Calculated properties

## NiPd(112̄0) surface (R3̄m, #166), film thickness 3.9 Å
MEAM (force field) results
surface energy: 1.61 J/m²